DFT results

the RPA on formation and cohesion (on r2SCAN's orbitals) gives KCu2As (I41/amd) a formation energy by the RPA of -0.16 eV per atom. the RPA on formation and cohesion (on r2SCAN's orbitals) predicts that AlSi2C2N (P63mc) has a formation energy by the RPA of -0.74 eV per atom and a cohesive energy by the RPA of 5.93 eV per atom. the RPA on formation and cohesion (on r2SCAN's orbitals) gives SrTiF6 (I4/m) (remark: from hcp Ti) a formation energy by the RPA of -3.74 eV per atom. the RPA on formation and cohesion (on r2SCAN's orbitals) gives YCoC2 (Amm2) (remark: from ferromagnetic hcp Co) a formation energy by the RPA of -0.41 eV per atom. Measurements on ZnS (F-43m) find a formation enthalpy of -49.2 kcal/mol (zinc blende, 298 K) and a cohesive energy of 609 kJ/mol (zinc blende). the RPA on formation and cohesion (on r2SCAN's orbitals) gives zinc-blende ZnS a formation energy by the RPA of -1.03 eV per atom and a cohesive energy by the RPA of 2.95 eV per atom. the RPA on formation and cohesion (on r2SCAN's orbitals) gives Li2HgO2 (R-3m) a formation energy by the RPA of -1.45 eV per atom and a cohesive energy by the RPA of 3.08 eV per atom. the RPA on formation and cohesion (on r2SCAN's orbitals) gives BaLaYHfO6 (P21) a formation energy by the RPA of -3.70 eV per atom. the RPA on formation and cohesion (on r2SCAN's orbitals) gives LaIr2O6 (P-31m) a formation energy by the RPA of -1.50 eV per atom. the RPA on formation and cohesion (on r2SCAN's orbitals) predicts that Zr4PtSi4 (C2/m) (remark: from hcp Zr) has a formation energy by the RPA of -1.00 eV per atom. the RPA on formation and cohesion (on r2SCAN's orbitals) predicts that Sr3PbSe4 (Pm-3m) has a formation energy by the RPA of -1.94 eV per atom and a cohesive energy by the RPA of 4.07 eV per atom. the RPA on formation and cohesion (on r2SCAN's orbitals) predicts that Ti2RuCu2 (I4/mmm) (remark: from hcp Ti) has a formation energy by the RPA of -0.32 eV per atom. the RPA on formation and cohesion (on r2SCAN's orbitals) predicts that Rb2KZrSeClF4 (I4mm) (remark: from hcp Zr) has a formation energy by the RPA of -2.89 eV per atom. the RPA on formation and cohesion (on r2SCAN's orbitals) predicts that B3AsO6 (R3) has a formation energy by the RPA of -2.26 eV per atom and a cohesive energy by the RPA of 5.69 eV per atom. the RPA on formation and cohesion (on r2SCAN's orbitals) gives LaYH4 (P4/mmm) a formation energy by the RPA of -0.70 eV per atom. the RPA on formation and cohesion (on r2SCAN's orbitals) predicts that LiZn2ScS4 (R-3m) has a formation energy by the RPA of -1.47 eV per atom and a cohesive energy by the RPA of 3.79 eV per atom. the RPA on formation and cohesion (on r2SCAN's orbitals) predicts that SrSb2B2O7 (R32) has a formation energy by the RPA of -2.28 eV per atom and a cohesive energy by the RPA of 5.23 eV per atom. the RPA on formation and cohesion (on r2SCAN's orbitals) gives K2BaTe2 (Cmc21) a formation energy by the RPA of -1.52 eV per atom. Measurements on SrF2 (Fm-3m) find a formation enthalpy of -1217 kJ/mol (fluorite) and a cohesive energy of 1534 kJ/mol (atomization energy of the solid, per formula unit). the RPA on formation and cohesion (on r2SCAN's orbitals) predicts that cubic SrF2 (Fm-3m) has a formation energy by the RPA of -4.19 eV per atom and a cohesive energy by the RPA of 5.19 eV per atom. When Pd3Si (Pnma) is measured, the formation enthalpy is -253 kJ/mol, or -0.655 eV/atom (298 K). the RPA on formation and cohesion (on r2SCAN's orbitals) predicts that Pd3Si (Pnma) has a formation energy by the RPA of -0.58 eV per atom and a cohesive energy by the RPA of 4.37 eV per atom. the RPA on formation and cohesion (on r2SCAN's orbitals) gives InVF6 (R-3) (remark: from fcc In) a formation energy by the RPA of -2.87 eV per atom. the RPA on formation and cohesion (on r2SCAN's orbitals) predicts that AlVO3 (R-3) has a formation energy by the RPA of -2.90 eV per atom. the RPA on formation and cohesion (on r2SCAN's orbitals) predicts that AlSi5B23 (P1) has a formation energy by the RPA of -0.02 eV per atom and a cohesive energy by the RPA of 5.34 eV per atom. the RPA on formation and cohesion (on r2SCAN's orbitals) gives SrMnF6 (R-3) (remark: from α-Mn) a formation energy by the RPA of -3.12 eV per atom. the RPA on formation and cohesion (on r2SCAN's orbitals) predicts that BP3O6N2 (C2) has a formation energy by the RPA of -1.79 eV per atom and a cohesive energy by the RPA of 5.11 eV per atom.